First-principles data

| compound | symmetry | case | functional | remark | result |
|---|---|---|---|---|---|
| amorphous In-Ga-Zn oxide (In:Ga:Zn = 1:1:2) | - | O atom (bonded to 2 In and 2 Zn; 3.38 Å from the defect) at an O vacancy (charge 0; the missing O was bonded to 2 In and 2 Zn; nearest metals Zn at 1.6 Å, In at 1.9 Å, In at 2.4 Å, Zn at 2.6 Å and Ga at 3.3 Å) | r²SCAN | not checked against measurements; a learned potential made the glass; with the core hole its sign may differ | initial-state contribution to the O 1s binding energy shift from the average over O atoms in the defect-free film -0.12 eV; initial-state O 1s core-level binding energy shift relative to the same atom in the defect-free structure -0.07 eV |
| decomposition of HCOOH* to HCOO* + H* over Ir(211) in the presence of coadsorbed cyclopentadienyl (Cp) at 1.6 nm⁻² | - | 1.82 nm² cell | optB88-vdW//rev-vdW-DF2 | not checked against measurements | reaction energy relative to isolated adsorbed species, without coadsorbate interactions -1.19 eV |
| beryllium telluride (BeTe) | F-43m, no. 216 | in shear on (111) along [11-2], other stresses relaxed | r²SCAN | - | minimum phonon frequency over q-points commensurate with a small supercell at a shear strain of 38.5% (excluding acoustic modes at Γ, imaginary given as negative) 1.94 THz |
| gaseous CrO2Br2 | - | name: dibromodioxochromium | r2SCAN-D4//ωB97X-D3(BJ) | not checked against measurements; the double hybrid and the other functionals disagree; this method's vertical and adiabatic electronic energies are in an impossible order, so at least one is poor | vertical IE 10.79 eV; adiabatic ionization energy (rearranged cation) 11.11 eV |
| aqueous cleavage of the Si-O bond of Si-OH at a corner of the cage Si4O6, whose other corners bear H (a cluster model of SiO2) by HF | - | 3 further explicit waters, etchant at 1 mol/L, associative path | ωB97M-V/SMD//B3LYP-D4 | this method missed its lab check; the change with temperature is unreliable | ΔG‡(80 °C, largest rise from reactants or any earlier minimum) 55.2 kJ/mol; log10(k_Eyring/s⁻¹) per bond at 80 °C with 1 mol/L etchant 4.7 |
| niobium mononitride (NbN) | P-6m2, no. 187 | interstitial C atom (C_i), most stable site, C takes a site of N and pushes that atom out, C next to 1 N, host N displaced off the lattice sites, C taken from diamond | RPBE on rescaled r2SCAN geometries | not checked against measurements | solution energy E_sol excluding zero-point energy 4.79 eV |
| a-InGaO (In:Ga = 1:2) | - | O atom (bonded to 1 In and 2 Ga; 3.17 Å from the defect) at interstitial H (charge +1; as a hydroxyl; nearest metals Ga at 2.4 Å, Ga at 2.5 Å, In at 3.0 Å, Ga at 3.2 Å and Ga at 3.3 Å) | r²SCAN | not checked against measurements; a learned potential made the glass; includes a lasting rearrangement of the glass; without the cell's charged background, about 0.2 eV higher per unit of positive charge; with the core hole its sign may differ | initial-state contribution to the O 1s binding energy shift from the average over O atoms in the defect-free film 0.10 eV; initial-state O 1s core-level binding energy shift relative to the same atom in the defect-free structure 0.07 eV |
| V_O with 2 N substituting for 2 adjacent O, near the amorphous SiO2/amorphous InGaZnO4 interface | - | 0.8 Å into the amorphous InGaZnO4 from interface 1 | HSE06 | one site in one model; shallow levels aren't counted; involves a charge at which two N have bonded as N2 or its anion; includes a wider rearrangement of the stack; its depth differs with its charge | most stable defect charge state with the Fermi energy at the amorphous InGaZnO4 valence-band edge 6 e |
| pristine Ta(110) | - | surface Ta atom (bonded to 10 Ta, and to N of the adsorbate; level with the adsorbate-free surface's top heavy atom; one of 2 alike) beside adsorbed atomic N, coverage 0.81 per nm² | PBEsol ΔSCF on r2SCAN+rVV10 geometries | - | Ta 4f7/2 binding energy (referenced to the Fermi level, calibrated to one measured line) 22.26 eV; Ta 4f7/2 binding energy shift relative to the substrate peak 0.69 eV |
| W-on-Ga substitutional defect near the amorphous HfO2/amorphous InGa3Zn2O8 heterointerface | - | 0.9 Å into the amorphous InGa3Zn2O8 from interface 2, at a site bonded to 4 O | TASK | one site in one model; a charge may be bound only by the small cell | effective U for charge state 0 0.93 eV |
| pristine MgO(100) | - | F atom (bonded to C, and to Mg of the surface) of intact adsorbed hexafluoroacetylacetone (enol), coverage 0.71 per nm² | r2SCAN ΔSCF on r2SCAN+rVV10 geometries | not checked against measurements; at best metastable, as a reacted form is lower; a bond of the surface opens | core-level shift (CLS) of F 1s with respect to F bound to C and 1.32 Å from its heavy neighbour in the free hexafluoroacetylacetone molecule -1.56 eV; initial-state part of the F 1s shift (relative to F bonded to C in gaseous Hhfac, 1.32 Å from its heavy neighbour) -0.40 eV; final-state (screening) part of the F 1s shift (relative to F bonded to C in gaseous Hhfac, 1.32 Å from its heavy neighbour) -1.16 eV |
| Ge–O bond cleavage in Ge(OH)F2-OSiH3 (a cluster model of SiGe oxide) by aqueous OH⁻ | - | 3 further explicit waters, etchant at 1 mol/L, an alternative to the lowest path found, associative path | ωB97M-V/SMD//B3LYP-D4 | this method missed its lab check | ΔG‡(25 °C, largest rise from reactants or any earlier minimum) 55.7 kJ/mol |